low-density amorphous InGaZnO4 (5.24 g/cm³), O atom (bonded to 2 In and 2 Zn; 3.12 Å from the defect) at an O vacancy holding one H (charge +1; as H on metal; the missing O was bonded to 2 In and 1 Zn; nearest metals In at 2.0 Å, In at 2.1 Å, Zn at 2.2 Å, Zn at 3.1 Å and Ga at 3.2 Å)
functional: DFT (r2SCAN)
remark: not checked against measurements; a learned potential made the glass; without the cell's charged background, about 0.2 eV higher per unit of positive charge; with the core hole its sign may differ
ΔE_B(O 1s, initial state) with respect to the pristine-film O average: 0.58 eV
initial-state O 1s core-level binding energy shift relative to the same atom in the defect-free structure: 0.02 eV